## 2H-WS2, sheet, thickness of 2 layers
LDA results
cleaving energy: 0.34 J/m^2

## rhombohedral BiAsSeTe2 (R3m), sheet, 1-layer
MACE-MPA-0+D3(BJ) (machine-learned potential) results
cleaving energy: 0.44 J/m^2